With HSE06 ΔSCF on r2SCAN geometries, we obtain for an In atom (with a share of the trapped electrons; neighbours O at 2.02, 2.14 and 2.19 Å; nearest metal Ga at 2.77 Å; 2.6 Å from the defect) at interstitial H (charge -1; as a hydroxyl; nearest metals In at 2.6 Å, In at 2.6 Å, Zn at 2.7 Å, In at 2.8 Å and In at 2.8 Å) in non-crystalline In–Ga–Zn oxide with [In]:[Ga]:[Zn] = 4:1:1 (remark: not checked against measurements; a learned potential made the glass; metals trap two of the electrons, and in HSE06 such forms are almost never as stable as charge +1; without the cell's charged background, about 0.2 eV higher per unit of positive charge) a core-level In 3d binding-energy shift (relative to its element's mean in the defect-free film) of -0.37 eV.
With HSE06 ΔSCF on r2SCAN geometries, we obtain for an In atom (with a share of the trapped electrons; neighbours O at 2.09, 2.18, 2.24 and 2.38 Å; nearest metal In at 2.80 Å; 2.05 Å from the defect) at an O vacancy holding one H (charge -1; as H on metal; the missing O was bonded to 3 In; nearest metals In at 2.1 Å, In at 2.1 Å, In at 2.3 Å, In at 3.5 Å and Zn at 3.5 Å) in amorphous indium zinc oxide with an atomic In:Zn ratio of 1:5 (remark: not checked against measurements; a learned potential made the glass; it may ionize in a larger cell; metals trap two of the electrons, and in HSE06 such forms are almost never as stable as charge +1; without the cell's charged background, about 0.2 eV higher per unit of positive charge) a core-level In 3d binding-energy shift (relative to its element's mean in the defect-free film) of -0.61 eV.
With LAK ΔSCF on r2SCAN geometries, we obtain for an In atom (with a share of the trapped electrons; neighbours O at 2.08, 2.11 and 2.27 Å; nearest metal Ga at 2.65 Å; 1.47 Å from the defect) at an O vacancy holding one H (charge -1; as H on metal; the missing O was bonded to 1 In and 2 Ga; nearest metals In at 1.5 Å, Ga at 1.7 Å, Ga at 2.7 Å, Ga at 3.5 Å and In at 3.7 Å) in amorphous In-Ga oxide (In:Ga = 1:1) (remark: not checked against measurements; a learned potential made the glass; metals trap two of the electrons, and in HSE06 such forms are almost never as stable as charge +1; without the cell's charged background, about 0.2 eV higher per unit of positive charge) a core-level In 3d binding-energy shift (relative to its element's mean in the defect-free film) of -0.29 eV.
With r2SCAN ΔSCF, we obtain for an In atom (neighbours O at 2.03, 2.19, 2.24, 2.26, 2.29 and 2.30 Å; nearest metal Zn at 3.21 Å; 2.68 Å from the defect) at interstitial H (charge +1; as a hydroxyl; nearest metals Ga at 2.5 Å, Ga at 2.6 Å, In at 2.6 Å, In at 2.7 Å and In at 2.7 Å) in amorphous InGaZnO4 cooled from the melt at 3 K/ps (remark: not checked against measurements; a learned potential made the glass; without the cell's charged background, about 0.2 eV higher per unit of positive charge) a core-level In 3d binding-energy shift (relative to its element's mean in the defect-free film) of 0.26 eV.
Calculations on an In atom (neighbours O at 2.05, 2.11, 2.12, 2.20, 2.23 and 2.27 Å; nearest metal Ga at 2.85 Å; 2.73 Å from the defect) at interstitial H (charge +1; as a hydroxyl; nearest metals In at 2.5 Å, In at 2.7 Å, In at 2.7 Å, In at 2.9 Å and In at 3.0 Å) in amorphous indium gallium oxide with an atomic In:Ga ratio of 3:1 with HSE06 ΔSCF on r2SCAN geometries (remark: not checked against measurements; a learned potential made the glass; includes a lasting rearrangement of the glass; without the cell's charged background, about 0.2 eV higher per unit of positive charge) yield a core-level In 3d binding-energy shift (relative to its element's mean in the defect-free film) of -0.46 eV.
With r2SCAN ΔSCF, we obtain for an In atom (with a share of the trapped electrons; neighbours O at 2.08, 2.12 and 2.15 Å; nearest metal In at 2.77 Å; 4.23 Å from the defect) at interstitial H (charge -1; as a hydroxyl; nearest metals Ga at 2.5 Å, Zn at 2.7 Å, In at 2.8 Å, Ga at 3.4 Å and Zn at 3.6 Å) in non-crystalline In–Ga–Zn oxide with [In]:[Ga]:[Zn] = 1:1:4 (remark: not checked against measurements; a learned potential made the glass; metals trap two of the electrons, and in HSE06 such forms are almost never as stable as charge +1; includes a lasting rearrangement of the glass; without the cell's charged background, about 0.2 eV higher per unit of positive charge) a core-level In 3d binding-energy shift (relative to its element's mean in the defect-free film) of -0.45 eV.
With LAK ΔSCF on r2SCAN geometries, we obtain for an In atom (with a share of the trapped electrons; neighbours O at 2.14, 2.20, 2.27 and 2.35 Å; nearest metal Zn at 2.58 Å; 3.4 Å from the defect) at an O vacancy holding one H (charge -1; as H on metal; the missing O was bonded to 1 In, 1 Ga and 1 Zn; nearest metals Ga at 2.1 Å, Zn at 2.3 Å, Zn at 3.1 Å, In at 3.4 Å and Zn at 3.5 Å) in non-crystalline In–Ga–Zn oxide with [In]:[Ga]:[Zn] = 1:3:6 (remark: not checked against measurements; a learned potential made the glass; it may ionize in a larger cell; metals trap two of the electrons, and in HSE06 such forms are almost never as stable as charge +1; without the cell's charged background, about 0.2 eV higher per unit of positive charge) a core-level In 3d binding-energy shift (relative to its element's mean in the defect-free film) of -0.91 eV.
With HSE06 ΔSCF on r2SCAN geometries, we obtain for a metal with a share of the trapped electrons at an O vacancy (charge 0) in amorphous In2O3 (remark: not checked against measurements; a learned potential made the glass; most sites may ionize in a larger cell; some sites aren't minima in HSE06; some sites include a lasting rearrangement of the glass) a core-level In 3d binding-energy shift (relative to its element's mean in the defect-free film, mean over 21 sites where that is In) of -0.33 eV, a core-level In 3d binding-energy shift (relative to its element's mean in the defect-free film, lowest of 21 sites where that is In) of -0.98 eV, a core-level In 3d binding-energy shift (relative to its element's mean in the defect-free film, highest of 21 sites where that is In) of 0.18 eV, a scatter (1σ) of the core-level In 3d binding-energy shift (over 21 sites where that is In) of 0.25 eV, a core-level In 3d binding-energy shift (relative to its element's mean in the defect-free film, mean over the 4 sites where it's bonded to 3 O) of -0.53 eV and a core-level In 3d binding-energy shift (relative to its element's mean in the defect-free film, mean over the 11 sites where it's bonded to 4 O) of -0.30 eV.